| formula | case | functional | remark | Bader charge per area on the lower Nb (positive = electron loss) [e/nm²] | net Bader charge per unit area of the upper Rh [e/nm²] |
|---|---|---|---|---|---|
| bcc-Nb(110)/fcc-Rh(111) heterostructure | listed from the bottom up, matched at 9:11 surface cells, strained by up to 0.3%, each crystal's close-packed rows turned from the last one's by 5° | DFT-r2SCAN | an idealized interface | 5.9 | -5.9 |